Computed values

r²SCAN run on HfO2 in Pca2_1, #29, defect pair of a Mg dopant on a Hf site and a Ta dopant on a Hf site (remark: some electrons of Mg_Hf–Ta_Hf(-6) may be the host's own; Mg_Hf–Ta_Hf(-6) may not be converged; some electrons of Ta_Hf(-4) may be the host's own) finished: pair binding energy (energy cost of separating the pair) for (Mg_Hf–Ta_Hf)′′′′′′ formed from Mg_Hf′′ + Ta_Hf′′′′ = -1.01 eV